[PBEsol] Pb2AlNbO6 (lead aluminum niobium oxide) [Fm-3m] (remark: without LO-TO splitting): highest optical phonon frequency at Γ = 805 cm^-1
[PBEsol] Rb2KZrOF5 [I4mm] (remark: without LO-TO splitting): highest optical phonon frequency at Γ = 754 cm^-1
[MACE-MPA-0 (machine-learned potential)] Ni5SiP [P4/mmm] (remark: without LO-TO splitting): highest optical phonon frequency at Γ = 393 cm^-1
[r2SCAN] Hg4MnSe2Te3 [Imm2] (remark: not the ground state; without LO-TO splitting): highest optical phonon frequency at Γ = 191 cm^-1
[r2SCAN] Al8P5Sb3 [Pm], on the lattice of Ga8P5Sb3 (remark: without LO-TO splitting): highest optical phonon frequency at Γ = 454 cm^-1
[HSE06] TaMnRh2 [P4/mmm] (remark: doubtful: it relaxed to a cell whose proportions differ from the given one's by over 8%; without LO-TO splitting): highest optical phonon frequency at Γ = 258 cm^-1
[PBEsol] HfZrMo2N4 (hafnium zirconium molybdenum nitride) [P2/m] (remark: without LO-TO splitting): highest optical phonon frequency at Γ = 603 cm^-1
[HSE06] WMo5 [C2/m] (remark: without LO-TO splitting): highest optical phonon frequency at Γ = 273 cm^-1